Simulation summary

compound  case  method  remark  result
methylated amorphous SiO2 (a model of SiOCH), with 2.8 Si-CH3 and 1.4 OH per nm²  reaction O-H* + MoOCl4 → O-MoOCl3* + HCl, 1.45 nm² cell  r2SCAN+rVV10  this method missed its lab check on barriers; one patch of a glass that a learned potential made; the slab may have a lower form  activation barrier (from the adsorbed state) 0.69 eV; transition-state energy (relative to the separated reactants) -0.11 eV
Si(100)-(2×1):H with one H on each dimer atom  etch step (*Si)SiCl3 + HCl(g) → *SiH + SiCl4(g) (HCl breaking the last Si-Si back bond; once the site has reacted with 2 HCl), 1.18 nm² cell  rev-vdW-DF2//r2SCAN+rVV10  r2SCAN+rVV10 missed its lab check on barriers; a lower path may exist; other bonds change too  activation barrier (from the adsorbed state) 2.07 eV; transition-state energy (relative to the separated reactants) 1.90 eV; reverse barrier (from the adsorbed products) 1.56 eV